{"formula": "gaseous As(SiH3)3⁺", "case": "doublet, cation of: tris(silyl)arsine", "xc": "ωB97X-D3(BJ)", "As-Si distance (center to ligand) [Å]": 2.357, "smallest Si-As-Si angle [degrees]": 118, "largest Si-As-Si angle [degrees]": 119}